Ag₂VO₈P₂ in No. 14
functional: r2SCAN+U
E(lowest non-altermagnetic order) − E(lowest altermagnetic order): -1.0 meV per magnetic atom

In₂ScN₃ in No. 186
functional: DFT (r2SCAN)
D_calc: 5.78 g/cm³
formation energy ΔEcp relative to the most competing phases: 102 meV atom⁻¹
cohesion energy: 4.56 eV/atom

Co₂Sb₂O₅ in No. 14
functional: r2SCAN+U+rVV10
calculated band gap: 1.70 eV

NaNi3O6 in Cm
functional: r2SCAN+U+rVV10
cell volume per atom: 11.3 Å3/atom

PO₂ in No. 31
functional: r2SCAN+rVV10
cell volume per atom: 12.4 Å3/atom

V2AuGe in C2/c
functional: DFT (r2SCAN)
net spin moment: 0.00 μB per atom

Sc₃B in No. 164
functional: DFT (r2SCAN)
cell volume per atom: 19.2 Å3/atom

GaSrS₃ in No. 5
functional: DFT (r2SCAN)
D_calc: 3.53 g/cm³
formation energy ΔEcp relative to the most competing phases: 46 meV atom⁻¹
cohesion energy: 4.11 eV/atom

Ca2PdWO6 in P21/c
functional: DFT (r2SCAN)
cell volume per atom: 12.2 Å3/atom

Cu3Ge2Sb5 in P3
functional: r2SCAN+rVV10
net spin moment: 0.00 μB per atom

AlHg₂CuS₄ in No. 82
functional: DFT (r2SCAN)
D_calc: 5.90 g/cm³
formation energy ΔEcp relative to the most competing phases: 16 meV atom⁻¹
cohesion energy: 3.12 eV/atom

VCu₃O₃ in No. 162
functional: r2SCAN+U
D_calc: 6.11 g/cm³
formation energy ΔEcp relative to the most competing phases: 102 meV atom⁻¹
DOS at the Fermi level: 0.09 per eV per atom

Mn₂SiO₄ in No. 148
functional: r2SCAN+U
net spin moment: 0.00 μB per atom

Os₂MgO₆ in No. 150
functional: hybrid DFT (HSE06)
net spin moment: 0.00 μB per atom

WScAs₃ in No. 57
functional: r2SCAN+rVV10
D_calc: 8.26 g/cm³
formation energy ΔEcp relative to the most competing phases: 178 meV atom⁻¹
cohesion energy: 4.88 eV/atom
DOS at the Fermi level: 0.35 per eV per atom

pyrochlore Sc₂Mn₂O₇
functional: hybrid DFT (HSE06)
enthalpy of formation: -2.61 eV/atom

Be₂ZnTe₃ in No. 5
functional: r2SCAN+rVV10
D_calc: 5.33 g/cm³
formation energy ΔEcp relative to the most competing phases: 10 meV atom⁻¹
cohesion energy: 3.30 eV/atom

ScRe2C2 in P-3m1, along: 0 0 1
functional: DFT (r2SCAN)
ideal tensile strength along the c axis: 55.3 GPa
critical tensile strain εc at peak stress: 16 %

Ga2NbO5 in P-1
functional: hybrid DFT (HSE06)
D_calc: 5.60 g/cm³

CuPt₄Sb₃ in No. 123
functional: r2SCAN+rVV10
net spin moment: 0.00 μB per atom

Ru₂P₂Se in No. 4
functional: r2SCAN+rVV10
D_calc: 7.49 g/cm³
formation energy ΔEcp relative to the most competing phases: 43 meV atom⁻¹
cohesion energy: 5.27 eV/atom
DOS at the Fermi level: 0.12 per eV per atom

GeTcO₄ in No. 109, (100) face
functional: DFT (r2SCAN)
work function Φ: 6.18 eV

In₂SiTe₆ in No. 8
functional: r2SCAN+rVV10
D_calc: 6.03 g/cm³
cohesion energy: 2.89 eV/atom
DOS at the Fermi level: 0.401 per eV per atom

ScFeZn₂O₅ in No. 194
functional: r2SCAN+U
largest site-resolved magnetic moment: 3.76 μ_B
saturation magnetic polarisation Js: 0.00 T
energy of the lowest non-ferromagnetic order relative to the ferromagnetic state: -237 meV per magnetic atom

CdZn4Te5 in P21
functional: hybrid DFT (HSE06)
calculated band gap: 2.08 eV

TbZrVO6 in P2/c
functional: DFT (r2SCAN)
cell volume per atom: 12.0 Å3/atom

In₂NiGeO₆ in No. 14
functional: r2SCAN+U
enthalpy of formation: -1.76 eV/atom

Mn3IrSi in P213
functional: DFT (r2SCAN)
shear modulus μ: 80 GPa
E: 203 GPa

ZnMg₃Sr₂P₄ in No. 6
functional: LAK
cell volume per atom: 22.8 Å3/atom

FeVP in No. 62
functional: DFT (r2SCAN)
energy released in the reaction with solid sulfur: 1.41 eV per S atom
weight gain in the first step of sulfur uptake: 23.3 %

ScC₃N₅ in No. 14
functional: r2SCAN+rVV10
net spin moment: 0.00 μB per atom

TiRbF₄ in No. 129
functional: DFT (r2SCAN)
D_calc: 3.67 g/cm³
formation energy ΔEcp relative to the most competing phases: -38 meV atom⁻¹
cohesion energy: 4.99 eV/atom